First-principles data

compound  functional  remark  clamped-ion relative permittivity  static permittivity εs
a-SiO2–MgO–TiO2 (56 mol% SiO2, 39 mol% MgO, 5 mol% TiO2)  r²SCAN+rVV10  a learned potential made the glass  2.62  6.97
amorphous Zr29Ti28Sr23Si20 oxide  r²SCAN+rVV10  a learned potential made the glass  3.79  15.6
a-SiO2–B2O3–SrO (63.4 mol% SiO2, 22 mol% B2O3, 14.6 mol% SrO)  r²SCAN+rVV10  a learned potential made the glass  2.28  5.21
amorphous Sn38Zn34Ga28 oxide  r²SCAN+rVV10  a learned potential made the glass  4.09  14.4
a-SiO2–B2O3–ZrO2 (59.4 mol% SiO2, 14.3 mol% B2O3, 26.3 mol% ZrO2)  r²SCAN+rVV10  a learned potential made the glass  2.67  6.69
amorphous Si81K13Ti6 oxide  r²SCAN+rVV10  a learned potential made the glass; the cells have voids  2.27  5.22
a-Zr0.64Al0.17Sr0.14La0.05O0.91N0.56  r²SCAN+rVV10  a learned potential made the glass  5.06  21.0
amorphous Zr53Si47 oxide  r²SCAN+rVV10  a learned potential made the glass  3.29  11.8
a-Si0.84Ba0.06Al0.05B0.05O0.27N1.08  r²SCAN+rVV10  a learned potential made the glass  3.75  8.50
a-Se64Ge26Sn10  r²SCAN+rVV10  a learned potential made the glass  7.43  12.1
a-Ge20P10Se70  r²SCAN+rVV10  a learned potential made the glass  6.66  9.74
amorphous Hf73Ti27 oxide  r²SCAN+rVV10  a learned potential made the glass  4.78  22.0